| formula | space group | functional | unit-cell edge length a [Å] | unit cell dimension b [Å] | c-axis length [Å] |
|---|---|---|---|---|---|
| Al2Ni2O9Sb2 | Pbam | PBE+U | 8.009 | 8.287 | 5.926 |